Computed values

r2SCAN+rVV10 run on amorphous HfO2 with 6.7 × 10¹⁴ F atoms/cm², MoCl5 adsorbed on a full inhibitor layer of (dimethylamino)trimethylsilane (bound by SiMe3(NMe2) + F* → C2H6N* + SiC3H9F; 2.5 per nm²), less one molecule per cell,, supercell area of 1.19 nm² (remark: one patch of a glass that a learned potential made; the slab has a lower form) finished: shortest Cl–Hf distance between the molecule and the surface (Cl in the molecule, Hf in the surface) = 2.63 Å, shortest Mo–O distance between the molecule and the surface (Mo in the molecule, O in the surface) = 1.91 Å, vertical distance of the precursor's Mo above the undisturbed layer's highest heavy atom = -0.2 Å, sum of the Bader net atomic charges over the adsorbed molecule = -0.28 e